gas-phase ion-pair formation e⁻ + PdCl2(cod) → PdCl2⁻ + cod⁺ + e⁻, cod: 1,5-cyclooctadiene | r²SCAN-D4//ωB97X-D3(BJ) (remark: not checked against measurements) | 0 K thermochemical limit for the reaction: 7.47 eV
the gas-phase dissociative ionization e⁻ + AlCl2(hmds) → AlCl2⁺ + hmds + 2 e⁻, hmds: bis(trimethylsilyl)amido | PBE0-D3(BJ)//ωB97X-D3(BJ) (remark: not checked against measurements) | 0 K thermochemical limit for the reaction: 12.64 eV
gas-phase dissociative electron attachment e⁻ + MoO2H(iPr-amd) → Mo(O)H(iPr-amd)⁻ + O, iPr-amd: N,N'-diisopropylacetamidinato | r²SCAN-D4//ωB97X-D3(BJ) (remark: not checked against measurements) | 0 K thermochemical limit for the reaction: 5.95 eV
LaCl2(CO) + Cl⁺ + 2e⁻ channel in the electron ionization of gas-phase LaCl3(CO) | B2GP-PLYP-D3(BJ)//ωB97X-D3(BJ) (remark: not checked against measurements) | 0 K thermochemical limit for the reaction: 17.88 eV
O2CH⁻ + HfCl3 fragmentation channel in DEA to gaseous HfCl3(O2CH) | CCSD(T)//ωB97X-D3(BJ) (remark: not checked against measurements) | 0 K thermochemical limit for the reaction: 2.21 eV
the gas-phase dissociative ionization e⁻ + VCl3(OtBu) → VCl2(OtBu)⁺ + Cl + 2 e⁻ | PBE0-D3(BJ)//ωB97X-D3(BJ) (remark: not checked against measurements) | 0 K thermochemical limit for the reaction: 11.30 eV
gas-phase dissociative ionization e⁻ + HfF(NMe2) → HfF + NMe2⁺ (rearranged) + 2 e⁻ | B2GP-PLYP-D3(BJ)//ωB97X-D3(BJ) (remark: not checked against measurements) | 0 K thermochemical limit for the reaction: 9.76 eV
gas-phase dissociative electron attachment e⁻ + SeCl(OSiMe3) → SeCl + OSiMe3⁻ | r²SCAN-D4//ωB97X-D3(BJ) (remark: not checked against measurements) | 0 K thermochemical limit for the reaction: -0.07 eV
gas-phase ion-pair formation e⁻ + Te(NMe2)(OH) → Te(OH)⁻ + NMe2⁺ (rearranged) + e⁻ | B2GP-PLYP-D3(BJ)//ωB97X-D3(BJ) (remark: not checked against measurements) | 0 K thermochemical limit for the reaction: 5.99 eV
gas-phase ion-pair formation e⁻ + CrO2(OH)(OtBu) → CrO2(OtBu)⁺ + OH⁻ + e⁻ | PBE0-D3(BJ)//ωB97X-D3(BJ) (remark: not checked against measurements) | 0 K thermochemical limit for the reaction: 11.20 eV
CO-loss channel of dissociative electron attachment to gaseous Ni(CO)(PH3), with Ni(PH3)⁻ formed as loosely held pieces | ωB97M-V//ωB97X-D3(BJ) (remark: not checked against measurements; unsure, as CCSD(T) disagrees; the double hybrid and the other functionals disagree) | 0 K thermochemical limit for the reaction: 1.49 eV
gas-phase dissociative electron attachment e⁻ + ZrCl3(hfac) → ZrCl2(hfac) + Cl⁻, hfac: hexafluoroacetylacetonato | PBE0-D3(BJ)//ωB97X-D3(BJ) (remark: not checked against measurements) | 0 K thermochemical limit for the reaction: 0.03 eV